First-principles data

Zn3SSeTe (space group Imm2), (100) surface, 4.0 Å film by HSE06 -> average nearest-neighbor distance 2.354 Å, slab thickness d between the centres of the outermost atoms 4.082 Å, minimum atomic pair distance r_min 2.249 Å
SnNb₄Se₈(001) surface (space group No. 216), 10.5 Å thick film by r2SCAN -> average nearest-neighbor distance 2.532 Å, slab thickness d between the centres of the outermost atoms 8.413 Å, minimum atomic pair distance r_min 2.446 Å
GaInCa₃, thin (001)-oriented layer, ~8 Å thick ({110} of the parent tetragonal lattice), outermost Ca replaced by Y by PBEsol -> average nearest-neighbor distance 3.100 Å, out-of-plane distance between the outermost atoms 5.529 Å, substituent–host nearest-neighbor distance in the film 2.937 Å
TcSrO₃(100) surface (space group No. 12), 18.2 Å thick film by HSE06 -> average nearest-neighbor distance 1.990 Å, slab thickness d between the centres of the outermost atoms 15.95 Å, minimum atomic pair distance r_min 1.797 Å
SrPd2P4 (space group I4/mmm), (100) surface, 10.3 Å film by r2SCAN -> average nearest-neighbor distance 2.357 Å, slab thickness d between the centres of the outermost atoms 10.14 Å, minimum atomic pair distance r_min 2.181 Å
Ga₂Pd₃Mn(110) surface (space group No. 123), 4.4 Å thick film by r2SCAN -> average nearest-neighbor distance 2.631 Å, slab thickness d between the centres of the outermost atoms 2.489 Å, minimum atomic pair distance r_min 2.616 Å
NiSi(101) surface (space group No. 123), 10.1 Å thick film by r2SCAN -> average nearest-neighbor distance 2.399 Å, slab thickness d between the centres of the outermost atoms 8.259 Å, minimum atomic pair distance r_min 2.357 Å
Hf₃C₂(11-20) surface (space group No. 166), 4.9 Å thick film by r2SCAN -> average nearest-neighbor distance 2.159 Å, slab thickness d between the centres of the outermost atoms 3.130 Å, minimum atomic pair distance r_min 2.098 Å
Cu₂PuSi₂(100) surface (space group No. 139), 3.9 Å thick film by PBEsol (remark: not the ground state) -> average nearest-neighbor distance 2.451 Å, slab thickness d between the centres of the outermost atoms 2.142 Å, minimum atomic pair distance r_min 2.326 Å
In₃SbTe₂(10-10) surface (space group No. 164), 7.5 Å thick film by r2SCAN -> average nearest-neighbor distance 2.891 Å, slab thickness d between the centres of the outermost atoms 7.181 Å, minimum atomic pair distance r_min 2.798 Å
Nb2CoSi2 (space group C2/m), (001) surface, 15.9 Å film by r2SCAN -> average nearest-neighbor distance 2.375 Å, slab thickness d between the centres of the outermost atoms 14.24 Å, minimum atomic pair distance r_min 2.186 Å
GaScMg(110) surface (space group No. 216), 9.0 Å thick film by r2SCAN -> average nearest-neighbor distance 2.747 Å, slab thickness d between the centres of the outermost atoms 6.884 Å, minimum atomic pair distance r_min 2.720 Å
Ga₂Mg(110) surface (space group No. 139), 10.7 Å thick film by r2SCAN -> average nearest-neighbor distance 2.829 Å, slab thickness d between the centres of the outermost atoms 8.680 Å, minimum atomic pair distance r_min 2.729 Å
L12 Mn₃Sb(111) surface, 8.7 Å thick film by r2SCAN -> average nearest-neighbor distance 2.668 Å, slab thickness d between the centres of the outermost atoms 7.882 Å, minimum atomic pair distance r_min 2.656 Å
Sn₃Zr₂S₅Se₅ (space group No. 8), two-dimensional structure, 1L by r2SCAN+D3(BJ) -> average nearest-neighbor distance 2.598 Å, out-of-plane distance between the outermost atoms 3.360 Å, a-axis length 3.738 Å, lattice constant b 32.58 Å
ordered In₀.₅Ga₁.₅NAs(11-20) surface (space group No. 160), 3.6 Å thick film by PBEsol -> average nearest-neighbor distance 2.089 Å, slab thickness d between the centres of the outermost atoms 3.270 Å, minimum atomic pair distance r_min 1.843 Å
Cs2KIrF6 (space group Fm-3m), (110) surface, 9.6 Å film by HSE06 -> average nearest-neighbor distance 2.261 Å, slab thickness d between the centres of the outermost atoms 9.016 Å, minimum atomic pair distance r_min 1.986 Å
TlAgI₂(100) surface (space group No. 140), 12.3 Å thick film by HSE06 -> average nearest-neighbor distance 3.068 Å, slab thickness d between the centres of the outermost atoms 11.46 Å, minimum atomic pair distance r_min 2.852 Å
MgCd2ZnO4 (space group C2/m), (010) surface, 7.9 Å film by r2SCAN -> average nearest-neighbor distance 2.104 Å, slab thickness d between the centres of the outermost atoms 6.397 Å, minimum atomic pair distance r_min 1.976 Å
Cu₃Ag₂(100) surface (space group No. 129), 11.5 Å thick film by r2SCAN -> average nearest-neighbor distance 2.555 Å, slab thickness d between the centres of the outermost atoms 10.18 Å, minimum atomic pair distance r_min 2.394 Å
Pb₃Se₂Te(10-10) surface (space group No. 164), 11.4 Å thick film by HSE06 -> average nearest-neighbor distance 2.906 Å, slab thickness d between the centres of the outermost atoms 9.982 Å, minimum atomic pair distance r_min 2.786 Å
Cu₃Ag(110) surface (space group No. 74), 7.9 Å thick film by r2SCAN -> average nearest-neighbor distance 2.499 Å, slab thickness d between the centres of the outermost atoms 6.774 Å, minimum atomic pair distance r_min 2.417 Å
CuTiGeSi(100) surface (space group No. 129), 7.2 Å thick film by r2SCAN -> average nearest-neighbor distance 2.499 Å, slab thickness d between the centres of the outermost atoms 5.902 Å, minimum atomic pair distance r_min 2.443 Å
Ir₅Ru₄(100) surface (space group No. 139), 8.1 Å thick film by r2SCAN -> average nearest-neighbor distance 2.574 Å, slab thickness d between the centres of the outermost atoms 6.516 Å, minimum atomic pair distance r_min 2.495 Å